Simulation summary

Calculations on Zn₂SiS₄ [Fd3̄m, #227] with r²SCAN yield an extraordinary minus ordinary refractive index of 0.000.